First-principles data

We ran r2SCAN on HSE06 geometries on the complex formed by Ca replacing Zr and a H interstitial defect in monoclinic ZrO2 (charge 0, spin 1/2, about C1 symmetry, nucleus: O with 2 Zr at 2.09 to 2.14 Å, 1 O at 2.30 Å and 1 Ca at 2.50 Å, with the most spin) (remark: this charge is never the stable one; in a test radical the isotropic part was over 25% off the all-electron value) and found that its isotropic hyperfine parameter a for ¹⁷O is -84.3 MHz and its uniaxial hyperfine constant b of the oxygen-17 nucleus (A∥ = a + 2b) is -91.8 MHz.